Simulation summary

C50H56F4N4S2 in P-1 by r2SCAN+D3(BJ) (remark: doubtful) -> electron effective mass 1.88 m0
KScIn2Br6 in R3, at 1.5 GPa by GGA-PBEsol -> mean atomic volume 30.4 Å3/atom
BaScB2O6 in R-3 by OFR2 -> mean atomic volume 12.9 Å3/atom
MnS2 in P-3m1, +3.6% biaxial (0001) strain at constant perpendicular cell length by LDA -> orbital moment of the most magnetic element 0.004 μB, E_strain 15.20 meV/atom, average in-plane stress (tensile positive) 4.873 GPa
Ti3PbO in Pm-3m by SevenNet-0 (machine-learned potential) -> incompressibility 186 GPa
Cd2HgZn2Te5 in R3m, R3m order with 10% unlike pairs by r²SCAN -> ΔH_f -0.47 eV/atom
Sc2Ti2CdSb in I4mm by r²SCAN -> ΔH_f -0.43 eV/atom
Au3Ni4 in C2/m, antiferromagnetic order between adjacent (010) planes by r²SCAN -> magnetic moment per atom 0.00 μB/atom
ThRhAs in F-43m by GGA-PBEsol -> Poisson's ratio (Voigt–Reuss–Hill average) 0.388, v_L (polycrystal) 4.166 km/s, v_t (polycrystal) 1.783 km/s, Θ_D (elastic) 213.2 K
Hf2InO in P6_3/mmc by r²SCAN -> ΔH_f -1.36 eV/atom
Pd3Ni3Ag2AuSn6 in R3, +2% biaxial strain in the (10-10) plane by optPBE-vdW -> DOS within ~0.4 eV of E_F 0.376 states/eV per atom
NaBe4Sb3 in R-3m by SCAN+rVV10 -> DOS within ~0.2 eV of E_F 0.102 states/eV per atom